DFT (PBEsol) gives Ti2TaMoNb2C6 (space group C2, No. 5) (-1.5% biaxial strain in the (001) plane) a lowest zone-center optical phonon frequency (negative if imaginary) of 113.3 cm^-1.